Computed values

1. thermal ALD of RhAl on Al/Rh-terminated RhAl(110) using RhCl₃, AlI₃ and H₂ in sequence, doses: 10 Pa for 2 s then 100 Pa for 10 s then 100 Pa for 10 s, with 5 s purges: a mean-field microkinetic model on optB88-vdW//rev-vdW-DF2 (worse than guessing on published processes) (remark: this model missed its lab check; growth from the precursor alone may be false; saturation is unsure, as dense layers rebuild the surface) lowest temperature of the ALD window (scanned from 50 to 400 °C) 175 °C, highest temperature of the ALD window (scanned from 50 to 400 °C) 200 °C
2. AlN [P6₃mc], ordered substitutional alloy with B occupying 1/2 of the Al sites, wurtzite-type, uncharged AlBN₂ cell in space group P3m1 with full (0001) monolayers of B, [0001] tensile loading with all other stresses relaxed to zero: RPBE true tensile stress (at 1% tensile strain) 5.58 GPa, true tensile stress (at 2.5% tensile strain) 13.7 GPa, true tensile stress (at 5% tensile strain) 26.2 GPa, true tensile stress (at 7.5% tensile strain) 36.8 GPa, true tensile stress (at 10% tensile strain) 44.6 GPa, true tensile stress (at 12.5% tensile strain) 49.1 GPa
3. Co [Fm3̄m], Nᵢ diffusion, FM: RPBE (remark: this method missed its lab check on diffusivities) migration barrier for diffusion in three dimensions (without zero-point energy) 1.46 eV, migration barrier for diffusion in three dimensions (with zero-point energy) 1.44 eV
4. freestanding HfO₂ membrane with (001) faces and 6 cation layers, derived from the polar oIII polymorph (Pca2_1), polar axis c, with 2 × (OH⁻ added on the positive face and H⁺ added on the negative face) per 26 Å² cell, faces named by its polarization as cut: HSE06 on r²SCAN+rVV10 geometries (remark: not checked against measurements) energy of the crystal that it was cut from relative to the bulk monoclinic (P21/c) phase 72.4 meV per cation
5. monoclinic (P21/c) Hf₀.₅Zr₀.₅O₂ where Ga occupies 6.25% of the cation sites and F occupies 3.12% of the anion sites, stress-free, Hf₁₅Zr₁₅Ga₂O₆₂F₂ SQS supercell, one configuration: HSE06 on r²SCAN+rVV10 geometries (remark: not checked against measurements) highest filled level relative to the polar Pca21 phase's (aligned at the anions) 0.04 eV, lowest empty level relative to the polar Pca21 phase's (aligned at the anions) -0.31 eV
6. an extra Ru atom in amorphous HfO2, charge +4, mean over cells' lowest sites: DFT-r2SCAN (remark: a learned potential made the glass) Bader charge of Ru 1.81 e, net spin moment 2 μB
7. gaseous H2, name: hydrogen: ωB97M-V//ωB97X-D3(BJ) vertical ionization energy 16.51 eV, adiabatic ionization energy 15.31 eV
8. gas-phase dissociative ionization e⁻ + BMe2(iPr) → BMe2⁺ + iPr + 2 e⁻: B2GP-PLYP-D3(BJ)//ωB97X-D3(BJ) (remark: not checked against measurements) thermochemical threshold energy at 0 K 9.98 eV
9. gaseous BiBr2, name: bismuth dibromide: ωB97X-D3(BJ) harmonic wavenumber (mode 1 of 3 in ascending order) 72 cm-1, harmonic wavenumber (mode 2 of 3 in ascending order) 238 cm-1, harmonic wavenumber (mode 3 of 3 in ascending order) 248 cm-1
10. fluorosilicate glass (SiOF) with 7% F (modelled as Si36F8O68), reaction Si-O + HF → Si-F + H-O of one molecule with one Si-O bond, at one 1.62 Å bond picked as typical, with the attacked Si bonded to 4 O, and the leaving O to 2 Si at an angle of 150° to the bond: PBE0-D3(BJ) on r²SCAN+rVV10 geometries (remark: the glass is a bond-switching model) calculated gap of the cell at Γ (before the molecule comes) 8.47 eV, calculated gap of the cell at Γ (with the molecule beside it, before it reacts) 8.48 eV, calculated gap of the cell at Γ (at the transition state) 8.30 eV, calculated gap of the cell at Γ (in the product) 8.36 eV
11. wurtzite AlN with Mg on 8.33% of the cation sites and Hf on 8.33% of the cation sites, stress-free, one quasi-random Al40Mg4Hf4N48 cell: r²SCAN+rVV10 mean Born effective charge of N (perpendicular to c) -2.58 e, mean Born effective charge of N (along c) -2.78 e
12. bare molybdenum(110), reaction [C5H7O2]* + Mo(PhEt)2 → [C5H7O2]Mo(PhEt)* + PhEt (Mo(PhEt)2 = bis(ethylbenzene)molybdenum) at a full inhibitor layer of acetylacetone (enol) (bound by Hacac → C5H7O2* + ½ H2; 3.3 per nm²), less one molecule per cell,, at a gas pressure of 10 Pa, in a 1.54 nm² simulation cell: transition-state theory on r²SCAN+rVV10 (remark: not checked against measurements; a spectator ligand has slipped on or left its metal; an upper limit; assumes that the by-product leaves freely; from a constrained structure, not a true saddle; the final products' energy is unknown; with estimated vibrations) log10 of the net rate per site in s⁻¹, ignoring competing reactions (150 °C) -13.6, log10 of the net rate per site in s⁻¹, ignoring competing reactions (250 °C) -11.4, log10 of the net rate per site in s⁻¹, ignoring competing reactions (350 °C) -9.9
13. NiSi₂ [Fm3̄m], free-standing (111) slab, 0.62 nm thick,, atomic layers: 6, termination: Si on Ni (both faces), unrelaxed first interlayer spacing: 0.78 Å, temperature: 300 K, current direction: [101̄]: PBEsol on rescaled r²SCAN geometries (remark: not checked against measurements; a slightly lower magnetic state may exist) ballistic conductance per width (Fermi level shifted by -0.2 eV) 3.66 G₀/nm, ballistic conductance per width (Fermi level shifted by -0.1 eV) 3.80 G₀/nm, ballistic conductance per width (Fermi level shifted by +0.1 eV) 5.70 G₀/nm, ballistic conductance per width (Fermi level shifted by +0.2 eV) 5.49 G₀/nm
14. the gas-phase dissociative electron attachment e⁻ + HfEt(NMe2)2 → Hf(NMe2)2 + C2H5⁻: ωB97M-V//ωB97X-D3(BJ) (remark: not checked against measurements) thermochemical threshold energy at 0 K 2.89 eV
15. 8-formula-unit SrTiO₃ perovskite supercell with 7 Ba substituted for Sr, single quasirandom supercell, fully relaxed at zero pressure, R3m phase, pseudocubic lattice parameters a ≤ b ≤ c: DFT-PBEsol (remark: not checked against measurements; omits the quantum motion that keeps real SrTiO3 non-polar; includes local shifts around the defects) mean polar displacement of Ti along a 0.096 Å, mean polar displacement of Ti along b 0.096 Å, mean polar displacement of Ti along c 0.096 Å
16. electron-induced dipolar dissociation of gaseous SbH₂(NCO) into SbH₂⁺ and NCO⁻: CCSD(T)//ωB97X-D3(BJ) (remark: not checked against measurements) thermochemical threshold energy at 0 K 8.21 eV